Computed values

Formula, Case, Method, Remark, Result
Ir self-diffusion along the coincidence interface of Ir(111) with N-terminated WC-type TaN(0001), "matched at 16:13 surface cells, rotated by 13.9°, TaN strained by 2.7% and 2.7%", RPBE, the same calculation in r2SCAN missed its lab check; an idealized interface, vacancy migration barrier along [-101] (Ir vacancy) 1.77 eV; vacancy migration barrier along [1-21] (Ir vacancy) 1.77 eV; Ir self-interstitial Em ∥ [-101] 1.71 eV; Ir self-interstitial Em ∥ [1-21] 1.71 eV
a-ZrO2, "one N2 molecule, at one cell's lowest site, centred 2.06 Å from the nearest atom of the undisturbed glass, closest contact N to O 2.41 Å, at rest", r2SCAN+rVV10, "a learned potential made the glass; bonds of the glass change; for the intact gas, which may also react with the glass", net molecular charge (Bader) -0.12 e; intramolecular bond distance 1.114 Å; Δr_max of the host atoms 0.63 Å; deformation energy of the glass 0.57 eV